Simulation summary

Crystal	Symmetry	System	Method	Remark	Result
Co₉MoTaW	R3m, #160	-	r2SCAN+SOC	-	density of states within about 0.4 eV of the Fermi level 0.835 states/eV per atom
AsAuTe	C2/m, #12	(001) surface, film 11.8 angstroms in thickness	WC	doubtful: it includes the strain energy of another functional's geometry	surface energy 0.46 J/m²